Calculated properties

At the r2SCAN meta-GGA level, an O atom (bonded to 1 In and 2 Zn; 3.56 Å from the defect) at interstitial H (charge -1; as a hydroxyl; nearest metals Ga at 2.5 Å, Ga at 2.7 Å, In at 2.7 Å, Ga at 3.3 Å and Zn at 3.3 Å) in low-density non-crystalline InGaZnO4 (mass density 5.24 g/cm³) (remark: not checked against measurements; a learned potential made the glass; metals trap two of the electrons, and in HSE06 such forms are almost never as stable as charge +1; includes a lasting rearrangement of the glass; without the cell's charged background, about 0.2 eV higher per unit of positive charge; with the core hole its sign may differ) shows an initial-state O 1s binding energy relative to the average for oxygen in the defect-free film of -0.41 eV and an initial-state O 1s core-level shift (CLS) from the same atom's binding energy in the pristine structure of -0.11 eV.
At the PBE0-D3(BJ)//ωB97X-D3(BJ) level, the gas-phase dissociative ionization e⁻ + Ir(O)H2 → Ir(O)H⁺ + H + 2 e⁻ (remark: not checked against measurements) shows a thermodynamic energy threshold E_thr at 0 K of 12.15 eV.
According to r2SCAN meta-GGA, an O atom (bonded to 1 In and 2 Ga; 2.85 Å from the defect) at an O vacancy (charge +2; the missing O was bonded to 4 Ga; nearest metals Ga at 2.1 Å, Ga at 2.1 Å, Ga at 2.1 Å, Ga at 2.2 Å and Ga at 3.3 Å) in amorphous In-Ga oxide (In:Ga = 1:2) (remark: not checked against measurements; a learned potential made the glass; without the cell's charged background, about 0.2 eV higher per unit of positive charge; with the core hole its sign may differ) has an initial-state O 1s binding energy relative to the average for oxygen in the defect-free film of 0.23 eV and an initial-state O 1s core-level shift (CLS) from the same atom's binding energy in the pristine structure of -0.15 eV.
At the r2SCAN+rVV10 level, the reaction AsH3 → AsH2* + H* on amorphous Al2O3 film surface with an areal OH density of 7.2/nm² (lateral cell area: 1.11 nm²) (remark: one patch of a glass that a learned potential made; the slab has a lower form) shows a d_TS(As–O) of the bond formed in the reaction of 2.11 angstrom, a d_TS(H–Al) of the bond formed in the reaction of 1.74 angstrom, a d_TS(As–H) of the bond cleaved in the reaction of 1.92 angstrom and a lower bound on the saddle-point imaginary frequency of 270 1/cm.
At the ωB97M-V/SMD//B3LYP-D4 level, the aqueous oxidation of the Ge-Ge bond of Ge(GeH3)2F-GeH3 (a cluster model of germanium) by H2O2 (3 further explicit waters, etchant at 1 mol/L, multistep oxidation) (remark: this method missed its lab check) shows an electronic energy of the reactant complex relative to the isolated reactants of -35.0 kJ mol⁻¹, an electronic energy change from the isolated reactants to the first TS (germanium–oxygen bond formation and 2 hydrogen transfers) of 22.1 kJ mol⁻¹, a ΔE_elec of the intermediate (adduct) vs. separated reactants of 21.1 kJ mol⁻¹, an electronic energy of the second transition state relative to the separated reactants (Ge-O forms, Ge-Ge breaks and O-O breaks) of 80.0 kJ/mol and a ΔE_elec of the product complex vs. separated reactants of -407.6 kJ mol⁻¹.
At the RPBE level, a Si dangling bond back-bonded to three O atoms near the interface of SiO2 on Si0.75Ge0.25(110) strained to Si (4.3 Å into the amorphous SiO2 from interface 2, total charge 0, reaction: Si• + H2 → Si-H + H) (remark: one path at one site in one model; the products have a lower arrangement; no saddle lies above both ends; the same calculation in HSE06 missed its lab check) shows a backward barrier of 0.00 eV.
According to ωB97X-D3(BJ), the transition state of the gas-phase reaction Ru(cyclo[CHCHCHCHN])(EtCp) + Si(OH)(OSiH3)3 → Ru(EtCp)(OH) + Si(OSiH3)3(cyclo[NCHCHCHCH]) (singlet path; second reactant: a molecular model of a lone silanol; surface modeled: silica) has an abs(ν_imag) of 117 1/cm and a Hirshfeld charge of the first reactant fragment of 0.30 e.
According to DFT (PBEsol), a (775)-oriented surface of platinum [Fm-3m] (vicinal to (111), no surface reconstruction) (remark: not checked against measurements) has a workfunction of 5.70 eV. In the lab, Pt (Fm-3m) shows a work function of 5.65 eV (thermionic).
At the HSE06 hybrid DFT level, a substitutional gold impurity at the zirconium site (AuZr) in ordered Hf0.5Zr0.5O2 [P2_1] (ordered phase of the alloy) shows a nearest-neighbour Au–O distance, charge state +1 of 1.97 angstrom, an Au off-site displacement, q = +1 of 0.35 angstrom, a nearest-neighbour Au–O distance, charge state 0 of 1.99 angstrom, an Au off-site displacement, q = 0 of 0.31 angstrom, a nearest-neighbour Au–O distance, charge state -1 of 1.98 angstrom and an Au off-site displacement, q = -1 of 0.27 angstrom.
At the PBEsol + Boltzmann transport with electron-phonon scattering level, D03 LaMg3 (remark: the same calculation in r2SCAN missed its lab check) shows a ρ_ph(295 K) of 20.3 uOhm cm and a phonon-limited electron mean free path at 295 K, calculated as ρλ divided by the phonon-limited resistivity of 8.17 nm.
According to HSE06 ΔSCF on r2SCAN+rVV10 geometries, a C atom (in a molecule with no bond to the surface; bonded to 3 H and N; one of 4 alike) of intact adsorbed Zr(NEtMe)4 on CH3-terminated amorphous SiO2 (4.1 Si-CH3 nm⁻²) (coverage 0.69 × 10¹⁴ cm⁻²) (remark: not checked against measurements; one small patch, and a learned potential made the glass) has a C 1s photoemission binding-energy shift ΔE_b from the C site bonded to 3 H and N in an isolated TEMAZr molecule of -0.83 eV.
At the RPBE on rescaled r2SCAN geometries level, an excess hydrogen atom in a-Ir45Ta55 (1 cell, minimum-energy site, neighbor distances d(Ta) = 1.95, 1.95, 1.98 Å, excl. ZPE) (remark: the same calculation in r2SCAN missed its lab check on diffusion barriers; a learned potential made the glass) shows a ΔE_sol per atom from H2(g) at the lowest-energy site of -0.38 eV.
At the HSE06 hybrid DFT level, a substitutional rhenium impurity at the silicon site (ReSi) in beta-trisilicon tetranitride (spin magnetic moments of 2 and 1 μB in charge states +1 and 0, respectively) (remark: such values missed their lab check) shows an E_rel (q = +1, from the q = 0 geometry) of 0.63 eV, a Huang–Rhys factor S for relaxation in charge state +1 from the geometry of charge state 0 of 14, a ħΩ (charge +1, +1/0 configuration coordinate) of 35 meV, an E_rel (q = 0, from the q = +1 geometry) of 0.62 eV, a Huang–Rhys factor S for relaxation in charge state 0 from the geometry of charge state +1 of 13 and a ħΩ (charge 0, +1/0 configuration coordinate) of 35 meV.
At the binary-encounter-Bethe (BEB) theory on Hartree-Fock orbitals with an ωB97M-V threshold level, gaseous CH2OH (name: hydroxymethyl radical) (remark: not checked against measurements) shows an E(σ_max) for electron-impact ionization of 85 eV.
According to r2SCAN molecular dynamics, the recoil ejection of CuCl from the surface of copper (111) (clean starting surface, added chlorine coverage 1.5 nm⁻²) (kick along the outward normal to the group CuCl as a whole with ligands that it shared with its neighbours, which has 9 Cu-Cu and 2 Cl-Cu bonds to the surface and whose Cu lies 1.84 Å below the highest atom, 0.66 nm² cell at 0 K) (remark: not checked against measurements) has an est. post-escape outward K.E. of CuCl (recoil energy 4.85 eV) of 0.05 eV and an est. post-escape outward K.E. of CuCl (recoil energy 7.156 eV) of 2.43 eV.
At the rev-vdW-DF2//r2SCAN+rVV10 level, the reaction PH2(tBu) → PH2* + tBu* (PH2(tBu) = (tert-butyl)phosphine) on clean p(2×2)-reconstructed Si(100) surface with asymmetric dimers (lateral cell area: 1.18 nm²) (remark: r2SCAN+rVV10 missed its lab check on barriers; a higher saddle may lie on the way; a lower path may exist) shows an activation barrier relative to the adsorbed state of 1.46 eV and a transition-state energy relative to the separated reactants of -0.15 eV.